{"formula": "PbZn8Sn3O16", "sg": "P2", "xc": "hybrid DFT (HSE06)", "calculated minimum direct energy gap [eV]": 2.80, "calculated E_gap with SO coupling [eV]": 2.81}
{"formula": "CuW4Si7", "sg": "P4mm", "xc": "DFT (r2SCAN)", "E_form [eV atom⁻¹]": -0.15}
{"formula": "hcp Ir", "sg": "P63/mmc", "xc": "DFT (r2SCAN)", "mean surface energy of the equilibrium morphology [J/m^2]": 2.54, "percentage of total facet area from the dominant form in the equilibrium morphology [%]": 32, "equilibrium crystal shape (ECS) flatness": 1, "elongation of the equilibrium crystal shape": 1.02, "sphericity Ψ of the equilibrium particle shape": 0.95, "5 nm particle formation energy [eV atom⁻¹]": 0.375}
{"formula": "(110) Cd3GeTe4 surface", "sg": "I-42m", "xc": "r2SCAN+rVV10", "surface energy per unit area [J/m^2]": 0.28}
{"formula": "TaZr3Hf2C3N3", "sg": "P2/m", "xc": "DFT (r2SCAN)", "net magnetization [μ_B/atom]": 0.00}
{"formula": "NiTb6Br10", "sg": "P-1", "xc": "r2SCAN+rVV10", "crystallographic density Dx [g/cm³]": 5.81, "E_compound − E_competing phases [meV per atom]": -15}
{"formula": "2H-MoS2", "sg": "P63/mmc", "case": "(0001) surface", "xc": "r2SCAN+rVV10", "surface energy per unit area [J/m^2]": 0.19}
{"formula": "In2Rh", "sg": "Fddd", "xc": "DFT (r2SCAN)", "crystallographic density Dx [g/cm³]": 9.30, "E_compound − E_competing phases [meV per atom]": 24, "cohesive energy [eV atom⁻¹]": 3.83, "Fermi-level density of states [per eV per atom]": 0.48}
{"formula": "Au2Ag", "sg": "Immm", "case": "dilute Se solute", "xc": "DFT (r2SCAN)", "Au-site substitutional solution enthalpy of Se [eV]": 0.74, "E_sol(Se_Au) at the solubility limit [eV]": 0.99, "ΔV per Se-for-Au substitution [Å³]": 4.4, "binding energy between a vacancy and substitutional selenium on the gold site [eV]": 0.34}
{"formula": "zinc silicate", "sg": "R-3", "xc": "r2SCANh", "E_form [eV atom⁻¹]": -2.30, "measured": "formation enthalpy = -1636.7 kJ/mol (298 K)"}
{"formula": "ReNbO6", "sg": "R3m", "xc": "HSEsol", "E_form [eV atom⁻¹]": -2.04}
{"formula": "Al5Sr5Ge", "sg": "P-6m2", "xc": "r2SCAN+rVV10", "E_form [eV atom⁻¹]": -0.37}
{"formula": "SnV2I6", "sg": "P-3m1", "xc": "r2SCAN+rVV10", "E_form [eV atom⁻¹]": -0.72}
{"formula": "RuSi2", "sg": "Cmce", "xc": "DFT (r2SCAN)", "E_form [eV atom⁻¹]": -0.56, "measured": "RuSi2 (phase not stated): formation enthalpy = -16 kcal/mol (298 K)"}
{"formula": "(1-10) Tl4SiCS6 surface", "sg": "P-1", "xc": "r2SCAN+rVV10", "surface energy per unit area [J/m^2]": 0.24}
{"formula": "Nb6AlSc4MnO24", "sg": "P-1", "xc": "DFT (r2SCAN)", "volume [Å³/atom]": 11.3}
{"formula": "NbRhO4", "sg": "Pna21", "xc": "HSEsol", "E_form [eV atom⁻¹]": -2.04}
{"formula": "InNi2Sc2", "sg": "Immm", "xc": "DFT (r2SCAN)", "volume [Å³/atom]": 17.1}
{"formula": "TiB3O6", "sg": "Pnma", "xc": "DFT (r2SCAN)", "volume [Å³/atom]": 11.8}
{"formula": "Ba3PtZrS6", "sg": "C2/c", "xc": "DFT (r2SCAN)", "net magnetization [μ_B/atom]": 0.00}
{"formula": "Hf4C3N", "sg": "Pm-3m", "xc": "DFT (r2SCAN)", "shear modulus G [GPa]": 207, "Young's modulus E [GPa]": 489}
{"formula": "tin(II) telluride", "sg": "Ama2", "xc": "r2SCAN+rVV10", "E_form [eV atom⁻¹]": -0.26, "measured": "SnTe (Fm-3m): formation enthalpy = -60.67 kJ/mol, or -0.3144 eV/atom"}
{"formula": "SiO2", "sg": "C2/m", "xc": "hybrid DFT (HSE06)", "calculated band gap [eV]": 7.15, "measured": "SiO2 (quartz, P3121): band gap = 9.0 eV (approximate)"}
{"formula": "TaZrBa2O6", "sg": "Fm-3m", "xc": "DFT (r2SCAN)", "bulk modulus B0 [GPa]": 177}
{"formula": "Mo4LaPb3O15N", "sg": "P1", "xc": "r2SCAN+rVV10", "volume [Å³/atom]": 14.6}
{"formula": "CuBiPbO2S", "sg": "P4/nmm", "xc": "hybrid DFT (HSE06)", "calculated band gap [eV]": 1.27}
{"formula": "W2Ti2C3", "sg": "Cmmm", "xc": "DFT (PBEsol)", "volume [Å³/atom]": 11.0}
{"formula": "GeSiTeSe3", "sg": "P1", "xc": "DFT (r2SCAN)", "crystallographic density Dx [g/cm³]": 4.36, "E_compound − E_competing phases [meV per atom]": 32, "cohesive energy [eV atom⁻¹]": 3.39}
{"formula": "(114) SnTiRh2 surface", "sg": "I4/mmm", "xc": "DFT (PBEsol)", "vacuum work function [eV]": 4.32}
{"formula": "Mn13V2O30", "sg": "R-3", "xc": "r2SCAN+U+rVV10", "crystallographic density Dx [g/cm³]": 4.00, "E_compound − E_competing phases [meV per atom]": 99}
{"formula": "WZr7B16", "sg": "P6/mmm", "case": "neutral missing zirconium atom (VZr)", "xc": "DFT (r2SCAN)", "E_vac (least electronegative species) [eV]": 3.85, "vacancy-induced change in total magnetic moment [μ_B]": 0.00}
{"formula": "TcNb10Bi4TeO36", "sg": "P-1", "xc": "DFT (r2SCAN)", "crystallographic density Dx [g/cm³]": 6.41, "E_compound − E_competing phases [meV per atom]": 22, "cohesive energy [eV atom⁻¹]": 5.93}